Computed values

Formula; Symmetry; System; Functional; Remark; Result
CuAu-I ordered InGaAs2; P-4m2; Ge migration by the interstitial mechanism, an ordered alloy, path: the lowest for long-range travel within one plane, charge +2; r²SCAN; "a rival form or path lies close; not checked against measurements"; "E_m(ΔV/V_0 = -1.5%, hydrostatic strain) 1.043 eV; E_m(ΔV/V_0 = +1.5%, hydrostatic strain) 1.007 eV; E_m at +2% biaxial (001) in-plane strain 0.910 eV; migration energy at -1% strain under uniaxial stress along [100] of the tetragonal cell, most favorable orientation 0.985 eV; migration energy at +1% strain under uniaxial stress along [100] of the tetragonal cell, most favorable orientation 0.935 eV"
wurtzite AlN; P63mc; Pd migration by the interstitial mechanism, path: the lowest for long-range travel within one plane, charge 0; r²SCAN; not checked against measurements; "E_m(ΔV/V_0 = -1.5%, hydrostatic strain) 1.180 eV; E_m(ΔV/V_0 = +1.5%, hydrostatic strain) 1.055 eV; E_m at -2% biaxial (001) in-plane strain 1.108 eV; E_m at +2% biaxial (001) in-plane strain 1.055 eV; migration energy at -1% strain under uniaxial stress along [100], most favorable orientation 1.136 eV; migration energy at +1% strain under uniaxial stress along [100], most favorable orientation 1.119 eV"
ordered Hf0.5Zr0.5O2; Pc; migration of the He interstitial, an ordered alloy, path: the lowest for long-range travel within one plane, charge 0; r²SCAN; "a rival form or path lies close; not checked against measurements"; "E_m(ΔV/V_0 = -1.5%, hydrostatic strain) 1.351 eV; E_m(ΔV/V_0 = +1.5%, hydrostatic strain) 1.432 eV; E_m at -2% biaxial (001) in-plane strain 1.135 eV; E_m at +2% biaxial (001) in-plane strain 1.630 eV; hopping barrier at ε = -1% under uniaxial stress σ ∥ [100] 1.398 eV; hopping barrier at ε = +1% under uniaxial stress σ ∥ [100] 1.397 eV"
A-La2O3; -; migration of the H interstitial, path: the lowest for long-range travel within one plane, charge +1; r²SCAN; "a rival form or path lies close; not checked against measurements"; "E_m(ΔV/V_0 = -1.5%, hydrostatic strain) 0.458 eV; E_m(ΔV/V_0 = +1.5%, hydrostatic strain) 0.475 eV; E_m at -2% biaxial (001) in-plane strain 0.201 eV; migration energy at -1% strain under uniaxial stress along [100], most favorable orientation 0.439 eV; migration energy at +1% strain under uniaxial stress along [100], most favorable orientation 0.511 eV"
Al; -; vacancy-assisted diffusion of substitutional Mn on Al sites, path: the lowest for long-range travel; GGA-PBEsol; "a rival form or path lies close; this method missed its lab check"; "E_m(ΔV/V_0 = -1.5%, hydrostatic strain) 1.437 eV; E_m(ΔV/V_0 = +1.5%, hydrostatic strain) 1.312 eV; minimum hopping barrier among orientations at ε_biaxial = +2% in the (111) plane 1.251 eV; migration energy at -1% strain under uniaxial stress along [100], most favorable orientation 1.361 eV; migration energy at +1% strain under uniaxial stress along [100], most favorable orientation 1.316 eV"
ZnO; -; migration of the Si interstitial, path: the lowest for long-range travel within one plane, charge +4; r²SCAN; "a rival form or path lies close; not checked against measurements"; "E_m(ΔV/V_0 = -1.5%, hydrostatic strain) 2.710 eV; E_m(ΔV/V_0 = +1.5%, hydrostatic strain) 2.382 eV; E_m at -2% biaxial (001) in-plane strain 2.574 eV; E_m at +2% biaxial (001) in-plane strain 2.415 eV; migration energy at -1% strain under uniaxial stress along [100], most favorable orientation 2.548 eV; migration energy at +1% strain under uniaxial stress along [100], most favorable orientation 2.502 eV"
diamond-cubic Ge; Fd-3m; Ag migration by the interstitial mechanism, path: the lowest for long-range travel, charge +1; r²SCAN; this method missed its lab check; "E_m(ΔV/V_0 = -1.5%, hydrostatic strain) 0.262 eV; E_m(ΔV/V_0 = +1.5%, hydrostatic strain) 0.217 eV; minimum hopping barrier among orientations at ε_biaxial = -2% in the (001) plane 0.283 eV; minimum hopping barrier among orientations at ε_biaxial = +2% in the (001) plane 0.206 eV; migration energy at -1% strain under uniaxial stress along [110], most favorable orientation 0.233 eV; migration energy at +1% strain under uniaxial stress along [110], most favorable orientation 0.216 eV"
Au; -; vacancy-assisted diffusion of substitutional Mn on Au sites, path: the lowest for long-range travel; GGA-PBEsol; "a rival form or path lies close; this method missed its lab check"; "E_m(ΔV/V_0 = -1.5%, hydrostatic strain) 0.882 eV; E_m(ΔV/V_0 = +1.5%, hydrostatic strain) 0.775 eV; minimum hopping barrier among orientations at ε_biaxial = -2% in the (111) plane 0.872 eV; minimum hopping barrier among orientations at ε_biaxial = +2% in the (111) plane 0.804 eV; migration energy at -1% strain under uniaxial stress along [100], most favorable orientation 0.808 eV; migration energy at +1% strain under uniaxial stress along [100], most favorable orientation 0.778 eV"
monoclinic ZrO2; P21/c; migration of the Cu interstitial, path: the lowest for long-range travel within one plane, charge +1; r²SCAN; not checked against measurements; "E_m(ΔV/V_0 = -1.5%, hydrostatic strain) 1.833 eV; E_m(ΔV/V_0 = +1.5%, hydrostatic strain) 1.608 eV; E_m at -2% biaxial (001) in-plane strain 1.912 eV; E_m at +2% biaxial (001) in-plane strain 1.527 eV; hopping barrier at ε = -1% under uniaxial stress σ ∥ [100] 1.756 eV; hopping barrier at ε = +1% under uniaxial stress σ ∥ [100] 1.692 eV"
Ru; -; vacancy-assisted diffusion of substitutional In on Ru sites, path: the lowest for long-range travel; GGA-PBEsol; "a rival form or path lies close; this method missed its lab check"; "E_m(ΔV/V_0 = -1.5%, hydrostatic strain) 2.744 eV; E_m(ΔV/V_0 = +1.5%, hydrostatic strain) 2.574 eV; E_m at -2% biaxial (001) in-plane strain 2.804 eV; E_m at +2% biaxial (001) in-plane strain 2.440 eV; migration energy at -1% strain under uniaxial stress along [100], most favorable orientation 2.642 eV; migration energy at +1% strain under uniaxial stress along [100], most favorable orientation 2.587 eV"
Si2N2O; Cmc21; migration of the H interstitial, path: the lowest for long-range travel along one line, charge -1; r²SCAN; "a rival form or path lies close; not checked against measurements"; "E_m(ΔV/V_0 = -1.5%, hydrostatic strain) 0.885 eV; E_m(ΔV/V_0 = +1.5%, hydrostatic strain) 0.986 eV; E_m at -2% biaxial (001) in-plane strain 0.831 eV; E_m at +2% biaxial (001) in-plane strain 1.140 eV; hopping barrier at ε = -1% under uniaxial stress σ ∥ [100] 0.865 eV; hopping barrier at ε = +1% under uniaxial stress σ ∥ [100] 1.001 eV"
diamond (C); -; migration of the Fe interstitial, path: the lowest for long-range travel, charge +1; r²SCAN; "a rival form or path lies close; this method missed its lab check"; "E_m(ΔV/V_0 = -1.5%, hydrostatic strain) 1.430 eV; E_m(ΔV/V_0 = +1.5%, hydrostatic strain) 1.301 eV; minimum hopping barrier among orientations at ε_biaxial = -2% in the (001) plane 1.534 eV; minimum hopping barrier among orientations at ε_biaxial = +2% in the (001) plane 1.179 eV; migration energy at -1% strain under uniaxial stress along [110], most favorable orientation 1.538 eV; migration energy at +1% strain under uniaxial stress along [110], most favorable orientation 1.557 eV"
4H-SiC; P63mc; migration of the B interstitial, path: the lowest for long-range travel within one plane, charge +3; r²SCAN; "a rival form or path lies close; not checked against measurements"; "E_m(ΔV/V_0 = -1.5%, hydrostatic strain) 1.462 eV; E_m(ΔV/V_0 = +1.5%, hydrostatic strain) 1.298 eV; E_m at -2% biaxial (001) in-plane strain 1.500 eV; E_m at +2% biaxial (001) in-plane strain 1.249 eV; migration energy at -1% strain under uniaxial stress along [100], most favorable orientation 1.347 eV; migration energy at +1% strain under uniaxial stress along [100], most favorable orientation 1.322 eV"
Rh; -; vacancy-assisted diffusion of substitutional Ge on Rh sites, path: the lowest for long-range travel; GGA-PBEsol; this method missed its lab check; "E_m(ΔV/V_0 = -1.5%, hydrostatic strain) 1.697 eV; E_m(ΔV/V_0 = +1.5%, hydrostatic strain) 1.568 eV; minimum hopping barrier among orientations at ε_biaxial = -2% in the (111) plane 1.649 eV; minimum hopping barrier among orientations at ε_biaxial = +2% in the (111) plane 1.444 eV; migration energy at -1% strain under uniaxial stress along [100], most favorable orientation 1.607 eV; migration energy at +1% strain under uniaxial stress along [100], most favorable orientation 1.531 eV"
Mo; -; migration of the H interstitial, path: the lowest for long-range travel; GGA-PBEsol; this method missed its lab check; "E_m(ΔV/V_0 = -1.5%, hydrostatic strain) 0.166 eV; E_m(ΔV/V_0 = +1.5%, hydrostatic strain) 0.162 eV; minimum hopping barrier among orientations at ε_biaxial = -2% in the (110) plane 0.144 eV; minimum hopping barrier among orientations at ε_biaxial = +2% in the (110) plane 0.079 eV; migration energy at -1% strain under uniaxial stress along [100], most favorable orientation 0.150 eV; migration energy at +1% strain under uniaxial stress along [100], most favorable orientation 0.131 eV"
Si; -; migration of the Ga interstitial, path: the lowest for long-range travel, charge +1; r²SCAN; this method missed its lab check; "E_m(ΔV/V_0 = -1.5%, hydrostatic strain) 1.345 eV; E_m(ΔV/V_0 = +1.5%, hydrostatic strain) 1.295 eV; minimum hopping barrier among orientations at ε_biaxial = -2% in the (001) plane 1.346 eV; minimum hopping barrier among orientations at ε_biaxial = +2% in the (001) plane 1.258 eV; migration energy at -1% strain under uniaxial stress along [110], most favorable orientation 1.277 eV; migration energy at +1% strain under uniaxial stress along [110], most favorable orientation 1.253 eV"
β-Ga2O3; C2/m; C migration by the interstitial mechanism, path: the lowest for long-range travel along one line, charge 0; r²SCAN; not checked against measurements; "E_m(ΔV/V_0 = -1.5%, hydrostatic strain) 1.872 eV; E_m(ΔV/V_0 = +1.5%, hydrostatic strain) 1.794 eV; E_m at -2% biaxial (001) in-plane strain 1.781 eV; E_m at +2% biaxial (001) in-plane strain 1.812 eV; hopping barrier at ε = -1% under uniaxial stress σ ∥ [100] 1.771 eV; hopping barrier at ε = +1% under uniaxial stress σ ∥ [100] 1.894 eV"
BN; F-43m; migration of the Cu interstitial, path: the lowest for long-range travel, charge +1; r²SCAN; not checked against measurements; "E_m(ΔV/V_0 = -1.5%, hydrostatic strain) 0.454 eV; E_m(ΔV/V_0 = +1.5%, hydrostatic strain) 0.545 eV; minimum hopping barrier among orientations at ε_biaxial = -2% in the (001) plane 0.414 eV; minimum hopping barrier among orientations at ε_biaxial = +2% in the (001) plane 0.601 eV; migration energy at -1% strain under uniaxial stress along [110], most favorable orientation 0.442 eV; migration energy at +1% strain under uniaxial stress along [110], most favorable orientation 0.494 eV"
α-quartz SiO2; -; migration of the S interstitial, path: the lowest for long-range travel along one line, charge 0; r²SCAN; "a rival form or path lies close; not checked against measurements"; "E_m(ΔV/V_0 = -1.5%, hydrostatic strain) 0.905 eV; E_m(ΔV/V_0 = +1.5%, hydrostatic strain) 0.953 eV; E_m at -2% biaxial (001) in-plane strain 0.934 eV; E_m at +2% biaxial (001) in-plane strain 0.933 eV; migration energy at -1% strain under uniaxial stress along [100], most favorable orientation 0.900 eV; migration energy at +1% strain under uniaxial stress along [100], most favorable orientation 0.926 eV"
InGaZnO4; P2/m; migration of the Mg interstitial, with its cations ordered, path: the lowest for long-range travel along one line, charge +2; r²SCAN; not checked against measurements; "E_m(ΔV/V_0 = -1.5%, hydrostatic strain) 0.973 eV; E_m(ΔV/V_0 = +1.5%, hydrostatic strain) 1.009 eV; E_m at -2% biaxial (001) in-plane strain 1.110 eV; E_m at +2% biaxial (001) in-plane strain 0.865 eV; hopping barrier at ε = -1% under uniaxial stress σ ∥ [100] 1.047 eV; hopping barrier at ε = +1% under uniaxial stress σ ∥ [100] 0.943 eV"
bixbyite In2O3; Ia-3; S migration by the vacancy mechanism, path: the lowest for long-range travel, on O's site, paired with a vacancy of O, charge +2; r²SCAN; "a rival form or path lies close; not checked against measurements"; "E_m(ΔV/V_0 = -1.5%, hydrostatic strain) 2.603 eV; E_m(ΔV/V_0 = +1.5%, hydrostatic strain) 2.337 eV; minimum hopping barrier among orientations at ε_biaxial = -2% in the (001) plane 2.860 eV; minimum hopping barrier among orientations at ε_biaxial = +2% in the (001) plane 2.363 eV; migration energy at -1% strain under uniaxial stress along [110], most favorable orientation 2.540 eV; migration energy at +1% strain under uniaxial stress along [110], most favorable orientation 2.389 eV"
alpha-Al2O3; R-3c; Li migration by the interstitial mechanism, path: the lowest for long-range travel within one plane, charge +1; r²SCAN; "a rival form or path lies close; not checked against measurements"; "E_m(ΔV/V_0 = -1.5%, hydrostatic strain) 2.728 eV; E_m(ΔV/V_0 = +1.5%, hydrostatic strain) 2.430 eV; E_m at -2% biaxial (001) in-plane strain 2.828 eV; E_m at +2% biaxial (001) in-plane strain 2.301 eV; migration energy at -1% strain under uniaxial stress along [100], most favorable orientation 2.596 eV; migration energy at +1% strain under uniaxial stress along [100], most favorable orientation 2.498 eV"
cubic Y2O3; Ia-3; Ge migration by the interstitial mechanism, path: the lowest for long-range travel, charge 0; r²SCAN; "a rival form or path lies close; not checked against measurements"; "E_m(ΔV/V_0 = -1.5%, hydrostatic strain) 0.851 eV; E_m(ΔV/V_0 = +1.5%, hydrostatic strain) 0.814 eV; minimum hopping barrier among orientations at ε_biaxial = -2% in the (001) plane 0.761 eV; migration energy at -1% strain under uniaxial stress along [110], most favorable orientation 0.819 eV; migration energy at +1% strain under uniaxial stress along [110], most favorable orientation 0.825 eV"
bromellite (BeO); -; vacancy-assisted diffusion of substitutional N on O sites, path: the lowest for long-range travel within one plane, charge +1; r²SCAN; "a rival form or path lies close; not checked against measurements"; "E_m(ΔV/V_0 = -1.5%, hydrostatic strain) 2.584 eV; E_m(ΔV/V_0 = +1.5%, hydrostatic strain) 2.531 eV; E_m at -2% biaxial (001) in-plane strain 2.520 eV; E_m at +2% biaxial (001) in-plane strain 2.595 eV; migration energy at -1% strain under uniaxial stress along [100], most favorable orientation 2.466 eV; migration energy at +1% strain under uniaxial stress along [100], most favorable orientation 2.524 eV"